NbO2 (Pa-3), on the lattice of RuO2 by revPBE => density of states within about 0.4 eV of the Fermi energy 0.589 states/eV per atom
NiO (R-3m, rhombohedral) by r²SCAN => bulk modulus B 219 GPa [experimental value: bulk modulus 170.99 GPa (trigonal, single crystal, 296 K, isothermal, Hill average, ultrasonic pulse)]
B2 MgPd by SCAN (remark: doubtful) => average band velocity magnitude at EF 7.957 10⁵ m/s
ordered W0.5Mo0.5Se2, two-dimensional structure, ε_biax = +0.8% in plane by GGA-PBE => E_vac − E_VBM 5.24 eV
Ca2O6TiZr (Fm-3m, cubic) by WC => calculated bandgap 2.40 eV
CdPbSe2 (P3m1, trigonal) by PET-MAD-S 1.6+D3(BJ) (machine-learned potential) => cell volume per atom 33.3 Å^3/atom
ordered In0.8Al0.2N (C2/m, monoclinic), biaxially strained by +2% in the (001) plane by GGA-PBEsol => orientationally averaged effective hole mass (harmonic average) 0.608 m₀, total energy per atom referenced to zero strain 9.365 meV per atom, average in-plane stress (tensile positive) 6.299 GPa
As3CuMg4 (P-6m2, hexagonal), under 4 GPa by GGA-PBEsol => lattice parameter along the a axis 4.513 Å, c 8.545 Å, density 4.248 g/cm^3, nearest-neighbor distance averaged over all atoms 2.638 Å, shortest bond length from As to its first coordination sphere 2.531 Å, maximum first-shell bond length around arsenic 2.607 Å